Computed values

[r2SCAN + one-dimensional multiphonon theory with HSE06 coupling] indium gallium zinc oxide (InGaZnO4) (space group P2/m), aluminum–oxygen complex (Al_Ga–O_i), ordered cations, spin moment of 1 μB in the +1 charge state and 0 μB in the 0 charge state (remark: one charge would lose its carrier to a band; from an extrapolated curve; such values missed their lab check badly, and real capture can be far faster): direct nonradiative multiphonon hole capture cross section at T = 300 K, initial charge state 0 = 7.6e-21 cm²